At the r²SCAN+D4 level, C2N2Se2 in P21212 shows a computed smallest direct gap of 2.02 eV.
At the HSE06 level, strontium gallium tantalate in R3̄, No. 148 shows a computed smallest direct gap of 5.79 eV, a calculated density of 7.08 g cm⁻³ and an E_hull (compound itself excluded from the hull) of -15 meV atom⁻¹.
According to HSE06, ThPbO₃ in P4/nmm, No. 129 has a computed smallest direct gap of 3.43 eV, a calculated density of 9.18 g cm⁻³ and an E_hull (compound itself excluded from the hull) of 21 meV atom⁻¹.
According to HSE06, Ba₃PN in Pm3̄m, No. 221 has a computed smallest direct gap of 0.68 eV.
At the r²SCAN+U level, CrMn₂O₄ in Imma, No. 74 shows a computed smallest direct gap of 1.00 eV.
At the HSE06 level, Al₂InSb₃ in Imm2, No. 44 shows a computed smallest direct gap of 1.60 eV.
According to HSE06, TlRbSeO₃ in P3̄m1, No. 164 has a computed smallest direct gap of 3.81 eV.
At the HSE06 level, MnAgNaTe₂ in P3m1, No. 156 shows a computed smallest direct gap of 1.73 eV.
At the PBE+U level, Cr3O8 in P-1 shows a computed smallest direct gap of 0.53 eV.
At the HSE06 level, beryllium fluoride in P6₁, No. 169 shows a computed smallest direct gap of 10.38 eV.
At the HSE06 level, α-quartz-type aluminium phosphate shows a computed smallest direct gap of 7.81 eV.
According to HSE06, cesium hexafluorotantalate(V) in F4̄3m, No. 216 has a computed smallest direct gap of 8.81 eV.